## orthorhombic Si2C3 (Imm2, No. 44), 1 GPa
optB88-vdW results
DOS within ~0.2 eV of EF: 0.134 states/eV per atom

## rhombohedral GeSi8C (R3m, No. 160), -4.5% strain applied along the [11-20] axis
GFN1-xTB (tight binding) results
remark: doubtful: this method may have relaxed the cell to another structure than the given one
DOS within ~0.2 eV of EF: 0.104 states/eV per atom
energy relative to the unstrained structure: -4.565 meV atom⁻¹
uniaxial tensile stress (negative in compression): -3.512 GPa

## orthorhombic In3AgNiRh (Amm2, No. 38)
vdW-DF results
DOS within ~0.2 eV of EF: 0.446 states/eV per atom

## rhombohedral Y2TeS (R3m, No. 160)
r2SCAN results
DOS within ~0.2 eV of EF: 0.176 states/eV per atom
⟨vF⟩: 3.282 10⁵ m/s
arithmetic mean of the Voigt and Reuss shear moduli: 48.96 GPa
E_Hill: 121.8 GPa
total energy with respect to the P63/mmc structure: 15.37 meV atom⁻¹
Poisson's ratio νH in the Hill approximation: 0.244